Simulation summary

r2SCAN + spin-orbit coupling gives V2Mn2Co2GeSi (P-4m2) a Mn orbital magnetic moment (spin quantization axis along c) of 0.014 μB, a Co orbital magnetic moment (spin quantization axis along c) of 0.031 μB, an orbital moment μL of Mn for spins parallel to the a axis of 0.014 μB and an orbital moment μL of Co for spins parallel to the a axis of 0.031 μB. r2SCAN+rVV10 gives a neutral missing Sb atom (VSb) in BaCuSb (P63/mmc) (Sb-rich) (remark: ends as Cu on Sb's site beside a vacancy of Cu) a change in net magnetic moment of 0.0 μB. r2SCAN meta-GGA predicts that 193Ir Mössbauer spectroscopy of Ti3NiIr2GaAl2 (Amm2) has a quadrupolar splitting for Ir of 4.13 mm/s, a Vzz(Ir) of 26.5 ×10²¹ V/m² and an electric field gradient asymmetry η at the iridium nucleus of 0.26. r2SCAN + spin-orbit coupling predicts that ScCo4Ga3 (P4/mmm) has an orbital moment μL of Co for spins parallel to the a axis of 0.041 μB. r2SCAN meta-GGA gives W3Ru on amorphous SiO2 (remark: a learned potential made the glass) an ideal work of separation with unrelaxed surfaces of 1.482 J/m^2. r2SCAN with HSE06 band edges predicts that Ta replacing Zr (TaZr) in ordered Hf0.5Zr0.5O2 (Cmmm) (at the chemical potential limit most favorable to the defect) (remark: further charges may be stable) has a formation energy with the Fermi level at midgap of -1.42 eV. r2SCAN + spin-orbit coupling predicts that sodium arsenide (P63/mmc) (remark: The undoped crystal's own electrons and holes change the coefficient by 10 μV/K or more up to 10¹⁸ per cm³ at 600 K and up to 10¹⁹ at 900 K, and the second set's often at heavier doping and lower temperature too. Those values, of which some even have their sign reversed, hang on the gap, and on giving electrons and holes the same relaxation time. r2SCAN usually makes a gap too narrow. HSE06 gives these bands a gap of 0.66 eV) has an intrinsic conductivity per unit relaxation time (σ/τ) at T = 300 K of 1.3e-05 ×10¹⁸ per Ω m s. r2SCAN meta-GGA predicts that 197Au Mössbauer spectroscopy of Ba2CuAu6Ga (R-3m) has a quadrupolar splitting for Au of -3.02 mm/s, a Vzz(Au) of -28.0 ×10²¹ V/m² and an electric field gradient asymmetry η at the gold nucleus of 0.30.